CsSrBi in No. 129, at 3 gigapascals by HSE06 hybrid DFT -> theoretical band gap Eg 1.72 eV
PbZnSSe in No. 186 by DFT-LDA -> theoretical band gap Eg 0.72 eV
AgZn2GaSe4 in No. 121 by HSE06 hybrid DFT -> theoretical band gap Eg 1.84 eV
In2AlSb3 in No. 139, -3% axial strain in the [110] direction by HSE06 hybrid DFT -> theoretical band gap Eg 0.00 eV
ZrTaV4 in No. 24 by HSE06 hybrid DFT -> theoretical band gap Eg 0.00 eV
Li7NbO6 in No. 146 by r2SCAN meta-GGA -> theoretical band gap Eg 4.27 eV
PdGeSe4 in No. 10 by HSE06+D3(BJ) (remark: doubtful) -> theoretical band gap Eg 0.29 eV
β-diniobium carbide in No. 162, at 6 gigapascals by r2SCAN meta-GGA -> theoretical band gap Eg 0.00 eV; vs experimental value: NbC0.5 (alloy, orthorhombic) at ambient pressure: band gap 0 eV (a metal, no gap)
TiNb3C2P2 in P3m1 by HSE12s+SOC -> theoretical band gap Eg 0.00 eV
SrNbSb2 in No. 166 by optB88-vdW -> theoretical band gap Eg 0.00 eV
Rb2HgSnSe4 in No. 121 by DD-r²SCANH -> theoretical band gap Eg 2.83 eV
HfSn4S8Se2 in No. 12 by HSE06+D3(BJ) -> theoretical band gap Eg 1.25 eV
S in Pnnm, +2.4% biaxial strain in the (010) plane by HSE12 -> theoretical band gap Eg 3.59 eV; vs experimental value: unstrained S (Fddd): band gap 2.65 eV (direct)
MgHg5S2Te4 in No. 156, +2.4% biaxial strain parallel to (0001), zero out-of-plane strain by N12-SX -> theoretical band gap Eg 0.00 eV
V2WMo2 in No. 166 by DFT-LDA -> theoretical band gap Eg 0.00 eV
Y2Nb2SiO9 in No. 12, lattice parameters set to La2Nb2SiO9 values by HSE06 hybrid DFT -> theoretical band gap Eg 0.84 eV